Computed values

Calculations on the band of the twist of CH2 bonded to C and O (the higher in wavenumber of 2 such; one mode per cell) at the reacting site after the step O-HfCl3* + glycol → O-HfCl2(OCH2CH2OH)* + HCl (earlier: HfCl4 binds at O-H and loses Cl as HCl) on α-cristobalite SiO$_2$(101) slab bearing 4.9 single silanols (≡Si-OH) per square nanometer of surface (slab model with a cell area of 1.6 nm²) with DFT (PBEsol) (remark: not checked against measurements; another conformer than in r2SCAN+rVV10; the product may have lower forms) yield an infrared intensity I$_⊥$ (per cell, field perpendicular to the surface plane) of 4.4 km/mol.